{"formula": "MnFePtNi", "sg": "#47", "xc": "PBE", "density of states within about 0.2 eV of the Fermi level [states/eV per atom]": 1.087, "spin polarisation near the Fermi level [%]": -42.15, "largest spin moment on one atom [μB]": 3.340}